Computed values

r2SCAN+rVV10 predicts that W_Mo with an adjacent Te vacancy in freestanding single-layer 2H-MoTe2 (remark: the carrier is lower when delocalised; such values missed their lab check) has a transition level above valence band (+1/0) of -0.46 eV, a transition level below conduction band (+1/0) of 1.64 eV and a transition level relative to the vacuum level (+1/0) of -5.54 eV.
HSE06 ΔSCF on r2SCAN+rVV10 geometries gives a Cl atom (bonded to Al; one of 3 alike) of intact adsorbed AlCl3 on α-cristobalite SiO2(101) with 2.4 OSiMe3 and 2.4 OH per nm² (coverage 0.61 per nm²) (remark: its lab check passed, but had no case like this; one of several forms of this termination) a core-level Cl 2p3/2 binding energy (from the vacuum level of the adsorbate-free surface, calibrated to one measured line) of 204.13 eV.
HSE06 (partly with r2SCAN force constants) + T-matrix and Boltzmann transport gives La on In's site in bixbyite In2O3 (Ia-3) (C2-symmetric In site, neutral, 1e20 defects/cm³) (remark: the same calculation in r2SCAN missed its lab check) a lattice thermal conductivity at 200 K of 18.5 W/(m K), a lattice thermal conductivity at 400 K of 8.56 W/(m K) and a lattice thermal conductivity at 600 K of 5.88 W/(m K).
scalar-relativistic LDA predicts that the Mn + Hf system (two neutral atoms in free space) (zero of energy at infinitely separated atoms, lowest electronic state obtained) (remark: not checked against measurements; lacks spin-orbit coupling, which matters here) has an interaction energy (1.6 Å apart) of -0.668 eV, an interaction energy (1.8 Å apart) of -3.313 eV and an interaction energy (2 Å apart) of -3.442 eV.
r2SCAN-D4//PBE0-D3(BJ) gives the gas-phase reaction Ga(NEtMe)3 + HF → GaF(NEtMe)2 + HNEtMe (remark: not checked against measurements) a reaction enthalpy at 298 K of -72.1 kJ/mol.
DD-PBE0 on HSE06 geometries predicts that interstitial gallium in zinc-blende gallium monophosphide (F-43m, #216) (charge 0, spin 1/2, about Cs symmetry, nucleus: P with 4 Ga at 2.36 to 2.38 Å, 3.45 Å from the atom with the most spin, mean of 2 alike) (remark: this charge is never the stable one; the state is in doubt; the isotropic part lacks core polarization) has an isotropic ³¹P hyperfine coupling a of 56.5 MHz and an axial ³¹P hyperfine coupling b (A∥ = a + 2b) of 2.81 MHz.
r2SCAN + Boltzmann transport with a constant mean free path predicts that filled skutterudite LaOs4P12 (at the r2SCAN equilibrium geometry) (remark: this method missed its lab check) has an apparent carrier density from the size of the mean Hall coefficient at 295 K of 0.695 ×10²² cm⁻³ and a Hall mobility at 295 K per nm of mean free path of 2.06 cm²/(V s).
one-shot HSE06 on r2SCAN+rVV10 orbitals and geometries predicts that a free-standing (110)-cut membrane of rutile-structured TiO2 (P42/mnm) comprising 4 cationic layers (2×1 surface unit cell, area 38 Å², H2O adsorbed on both sides, 5 on each) (remark: not checked against measurements; some molecules are loosely bound and turn easily; sensitive to the arrangement of H; one-shot gaps come out too wide in this compound; the k-mesh can miss a band edge) has an electron affinity (from the bulk band edge, mean of both faces) of 3.51 eV.
DFT (r2SCAN) predicts that the sodium-gallium pair (Na_Zn–Ga_Zn) in wurtzite zinc monoxide (P63mc, #186) (defect charge of 0) has a Bader charge of Zn (one atom 3.6 Å from the defect's centre) of 1.27 e and a Bader charge of Zn (mean over 5 atoms 4.3 Å from the defect's centre) of 1.27 e.
transition-state theory on optB88-vdW//r2SCAN+rVV10 gives MoOF4 adsorbed on a full inhibitor layer of aniline (bound by aniline → C6H6N* + ½ H2; 2.6 per nm²), less one molecule per cell, on clean Mo(110) surface (in-plane cell area 1.54 nm², pressure of the gas 10 Pa) (remark: not checked against measurements; with estimated vibrations) a log10 of the equilibrium fractional coverage by the intact molecule, ignoring reactions (400 °C) of 0.0.
transition-state theory on ωB97M-V//r2SCAN+rVV10 predicts that the reaction O-H* + Ru(EtCp)2 → O-Ru(EtCp)* + EtCpH (Ru(EtCp)2 = bis(ethylcyclopentadienyl)ruthenium) on 4H-SiC(0001) surface with one OH group bonded to each topmost Si (in-plane cell area 0.98 nm², pressure of the gas 10 Pa) (remark: r2SCAN+rVV10 missed its lab check on sticking probabilities; a higher saddle may lie on the way; crowded by its periodic images; on the hexagonally stacked one of this polytype's two terraces; the saddle covers only part of the step) has a log10 of the net rate per site in s⁻¹, ignoring competing reactions (150 °C) of -28.1, a log10 of the net rate per site in s⁻¹, ignoring competing reactions (250 °C) of -23.2, a log10 of the net rate per site in s⁻¹, ignoring competing reactions (350 °C) of -19.8 and a log10 of the net rate per site in s⁻¹, ignoring competing reactions (450 °C) of -17.3.
LC-ωPBE-D3(BJ)/SMD//B3LYP-D4 with no outer waters gives the aqueous conversion of [Zr(C2H3O2)2(OH)2(H2O)] (distorted pentagonal bipyramidal, singlet, ligand bound by 4 carboxyl O) to [Zr(C2H3O2)2(OH)2(H2O)2] (octahedral, singlet, ligand bound by 2 carboxyl O) (balanced by liquid water; ligand, in any protonation state: acetate) (remark: not checked against measurements) a standard Gibbs energy change at 25 °C of 9.4 kJ/mol.